DFT results

NaCl-type CdSe, +2.4% biaxial strain parallel to (110), zero out-of-plane strain; vdW-DF-cx (remark: without LO-TO splitting); top optical phonon: 85 cm-1; vs experimental value: unstrained CdSe (wurtzite, P63mc): zone-centre TO phonon = 169.1 cm⁻¹ (A1, Raman)
Li3As (Pm-3n), on the lattice of Li3P; DFT-r2SCAN; mean distance to the nearest neighbour: 2.440 Å; mean distance from the As site to its 12 nearest neighbours: 2.650 Å